Computed values

## amorphous SiO2 with 4.1 Si-CH3 per nm², Si atom (in a molecule with no bond to the surface; bonded to 2 H and 2 N) of intact adsorbed SiH2(NEt2)2, coverage 0.69 per nm²
r2SCAN ΔSCF on r2SCAN+rVV10 geometries results
remark: its lab check passed, but had no case like this; one small patch, and a learned potential made the glass
Si 2p3/2 XPS binding energy referred to the vacuum level of the surface before adsorption and calibrated to a single measured peak: 105.34 eV
Si 2p3/2 CLS relative to the substrate component: -2.75 eV
initial-state component of the Si 2p3/2 binding energy shift with respect to the substrate line: -2.44 eV
final-state term of ΔE_B(Si 2p3/2) relative to the substrate peak: -0.31 eV